Calculated properties

Crystal  Symmetry  Case  Method  Remark  Result
reaction chain-C6* → CCCC* + C2* on Al-terminated γ-TiAl(110)  -  chain-C6: a chain of bare carbon atoms  RPBE//rev-vdW-DF2  not checked against measurements  reaction energy E_rxn, non-interacting separate adsorbates 0.62 eV
H atom transfer from adsorbed SiH2Cl to the Si-terminated TaSi2(10-12) surface, leaving SiHCl*  -  -  optB88-vdW//rev-vdW-DF2  the same calculation in rev-vdW-DF2 missed its lab check; further bonds break past the saddle  energy barrier for the surface reaction from the adsorbed initial state 0.06 eV
gas-phase dissociation BMe2(OH)⁺ → BMe(OH)⁺ + CH3  -  -  ωB97M-V//ωB97X-D3(BJ)  not checked against measurements  dissociation energy at 0 K 0.61 eV
single tantalum atom on free-standing monolayer 1H-MoS2 with O in place of both S atoms of one column  -  -  r2SCAN+rVV10  not checked against measurements  energy barrier for passing through the monolayer from the landing site 1.79 eV
gas-phase ion-pair formation e⁻ + EtNH2 → NH2CH2CH2⁺ (rearranged) + H⁻ + e⁻  -  parent molecule: ethylamine  ωB97M-V//ωB97X-D3(BJ)  not checked against measurements  thermochemical threshold at 0 K 8.71 eV
GaN  -  Er_Ga, direction-averaged, at a neutral defect density of 1e20 cm^-3  PBEsol (partly with r2SCAN force constants) + T-matrix and Boltzmann transport  the same calculation in r2SCAN missed its lab check; from a small supercell, whose images affect the defect strongly  lattice thermal conductivity (LTC) at T = 200 K 128 W/m·K; lattice thermal conductivity (LTC) at T = 400 K 77.0 W/m·K; lattice thermal conductivity (LTC) at T = 600 K 56.5 W/m·K
amorphous phase of In-Ga-Zn-O with 2:1:3 cation stoichiometry  -  Ga atom (neighbours O at 1.82, 1.83 and 1.91 Å; nearest metal Ga at 2.81 Å; 2.03 Å from the defect) with the most spin in its sphere at an O vacancy (charge +1; the missing O was bonded to 1 In, 1 Ga and 1 Zn; nearest metals Ga at 2.0 Å, Zn at 2.2 Å, In at 2.3 Å, In at 2.9 Å and Zn at 3.2 Å)  LAK on r2SCAN geometries  a learned potential made the glass; this form is never the stable one in HSE06  l = 0 component of the spin population in the atom's PAW augmentation sphere 0.085 electrons; α minus β p-electron population in the atom's PAW sphere 0.098 electrons; d component of the site-projected spin magnetisation (PAW sphere) 0.003 electrons
amorphous phase of In-Ga-Zn-O with 3:1:2 cation stoichiometry  -  O atom (bonded to 3 In and 1 Zn at 2.01 to 2.31 Å), defect-free, melt-quenched sample 1  LAK on r2SCAN geometries  such values missed their lab check; a learned potential made the glass  ¹⁷O QCC (C_Q) -2.34 MHz
Ni–Cl bond cleavage in adsorbed NiCl, leaving Ni* and Cl*, on NiSi2(111) with Si termination  -  -  harmonic transition-state theory on rev-vdW-DF2  this method missed its lab check on barriers  lg(k_fwd/s⁻¹) at 200 °C 1.2; lg(k_fwd/s⁻¹) at 300 °C 3.2; lg(k_fwd/s⁻¹) at 400 °C 4.6; log10 of the backward rate constant in site⁻¹ s⁻¹ at 300 °C and unit coverages 1.4
bare TiN(100)  -  reaction Ru(dmbd)(CO)3 → Ru(dmbd)(CO)2* + CO* (Ru(dmbd)(CO)3 = tricarbonyl(2,3-dimethylbutadiene)ruthenium) at a full inhibitor layer of butylphosphonic acid (bound by BuPO3H2 → PC4H10O3* + ½ H2; 5.6 per nm²), 1.78 nm² cell, gas at 10 Pa  transition-state theory on optB88-vdW//r2SCAN+rVV10  not checked against measurements; a surface atom is drawn up, over an unknown barrier; from a constrained structure, not a true saddle; its electronic state is in doubt; with estimated vibrations  log10 of the forward rate constant from the adsorbed state (s⁻¹) at 250 °C -93.5
hydrogenated amorphous silicon nitride (SiN:H) with 20% H (modelled as Si44N62H26)  -  reaction Si-H + H2 → Si-H + H2 of one molecule with one Si-H bond, at one 1.48 Å bond picked as typical, with the attacked Si bonded to 1 H and 3 N, and the leaving H to 1 Si  r2SCAN+rVV10  the glass is a bond-switching model; other bonds change too  zero-point energy correction to the transition-state energy relative to the free gas and the empty glass 0.11 eV
c-In2O3  -  bromine diffusing interstitially, path: the lowest for long-range travel, charge +1  HSE06  a rival form or path lies close; not checked against measurements  ΔP_min, lowest principal value of the transition-state elastic dipole tensor less the orientational average of the ground-state one (P > 0 for expansion) -4.8 eV; middle principal value of the elastic dipole difference between the transition state and the orientational average of the ground state, positive for expansion -1.1 eV; largest eigenvalue of ΔPij = Pij(saddle) − ⟨Pij(ground state)⟩ averaged over orientations (positive for lattice expansion) 8.1 eV
atomic Si adlayer on Ru(10-15)  -  supercell area of 1.35 nm²  rev-vdW-DF2  the surface itself rearranges; at best metastable in rev-vdW-DF2  work function Φ at 17.7 nm⁻² 4.59 eV; mean Bader partial charge summed over each adsorbate, at 17.7 adsorbates per square nanometer 0.27 e
the gas-phase dissociative electron attachment e⁻ + ZrH2Cl2 → ZrH2Cl + Cl⁻  -  -  B2GP-PLYP-D3(BJ)//ωB97X-D3(BJ)  not checked against measurements; a structure keeps a stray imaginary mode  thermochemical threshold at 0 K 1.73 eV
Ruddlesden-Popper Sr2TiO4 with 1 Sr replaced by Ba per 4 formula units  -  stress-free P4mm crystal, undistorted RP cell directions, a no longer than b  PBEsol  not checked against measurements  a 3.887 angstrom; unit cell parameter b 3.887 angstrom; c lattice parameter 12.593 angstrom; volume per f.u. 95.13 Å3; average M–X–M angle between connected octahedra 179.2 °
gaseous AlCl3(PMe3)⁻  -  doublet, in loosely held pieces, anion of: trichloro(trimethylphosphine)aluminium  ωB97X-D3(BJ)  the ion is at best metastable  zero-point vibrational energy (ZPVE) 3.220 eV
amorphous SiO2 surface with an OH density of 4.1 nm⁻²  -  reaction O-H* + SiH3(NiPr2) → O-SiH3* + HNiPr2 (SiH3(NiPr2) = (diisopropylamino)silane), at a gas pressure of 10 Pa, in a 1.45 nm² simulation cell  transition-state theory on r2SCAN+rVV10  this method missed its lab check on sticking probabilities; one patch of a glass that a learned potential made; the reference surface relaxed to a lower form; the slab has a lower form  base-10 logarithm of the per-site net rate in s⁻¹ at 150 °C, assuming no competing reactions 4.3; base-10 logarithm of the per-site net rate in s⁻¹ at 250 °C, assuming no competing reactions 3.9; base-10 logarithm of the per-site net rate in s⁻¹ at 350 °C, assuming no competing reactions 3.0; base-10 logarithm of the per-site net rate in s⁻¹ at 450 °C, assuming no competing reactions 2.3
zinc-blende AlAs  F-43m  La on Al's site, neutral, 1e20 defects/cm³  r2SCAN + T-matrix and Boltzmann transport  this method missed its lab check  average phonon-defect scattering rate at 0.5 THz due to force-constant changes only 0.31 ns⁻¹; average phonon-defect scattering rate at 1 THz due to force-constant changes only 14 ns⁻¹; average phonon-defect scattering rate at 1.5 THz due to force-constant changes only 360 ns⁻¹; average phonon-defect scattering rate at 2 THz due to force-constant changes only 64 ns⁻¹; average phonon-defect scattering rate at 3 THz due to force-constant changes only 75 ns⁻¹; average phonon-defect scattering rate at 4 THz due to force-constant changes only 59 ns⁻¹
Zr  No. 194  ruthenium diffusing interstitially  PBEsol on r2SCAN geometries  the same calculation in r2SCAN missed its lab check  highest saddle-point energy relative to the substitutional solute 0.90 eV
pseudomorphic Mo on monolayer WS2  -  1 monolayer  r2SCAN+rVV10  -  work function, φ 4.43 eV; d_min(first layer–S_sub) 2.31 angstrom; net Bader charge per atom of the first layer 0.54 e; unsigned Hirshfeld spin moment per atom in the outermost layer 0.00 μB; d-band center of the top layer relative to the Fermi level -0.40 eV
clean CoSi2(111) surface with Si–Co–Si trilayer termination  -  surface Si atom (bonded to 3 Co and 2 Si, and to N of the adsorbate; level with the adsorbate-free surface's top heavy atom) beside reacted SiH(NMe2)3 (split into C6H18N3Si (on Co and Si) and H (on Co)), θ = 0.91 nm⁻²  RPBE ΔSCF on r2SCAN+rVV10 geometries  its lab check passed, but had no case like this; other products may be lower  binding energy Eb of the silicon 2p3/2 level with respect to the Fermi energy after calibration to one experimental line 99.62 eV; Si 2p3/2 CLS relative to the substrate component 0.12 eV
perovskite-phase CaHfO3  -  -2% biaxial strain in the (110) film plane, Pnma symmetry  HSE06 on r2SCAN+rVV10 geometries  not checked against measurements  calculated electronic band gap 6.2 eV
YPtP  P-6m2  r2SCAN structure  LAK  -  specific Sharvin conductance, (0001) plane 0.390 ×10¹⁵ S/m²; specific Sharvin conductance, (10-10) plane 0.370 ×10¹⁵ S/m²; specific Sharvin conductance, (11-20) plane 0.366 ×10¹⁵ S/m²; specific Sharvin conductance, (10-11) plane 0.425 ×10¹⁵ S/m²
gaseous MnI2⁺  -  quintet, cation of: manganese diiodide  ωB97X-D3(BJ)  -  Mn–I interatomic distance (central atom to ligand) 2.509 angstrom; I–Mn–I angle 82 °